Ru segregated to the Σ11 (113)[1-10] symmetric tilt GB in face-centred cubic Ir, solute coverage 1.17 atoms/nm² by r2SCAN (remark: this method missed its lab check; the solute's site lies off the boundary plane) => solute segregation energy from its most stable site in bulk Ir to the most favourable segregation site (negative for exothermic segregation) -0.01 eV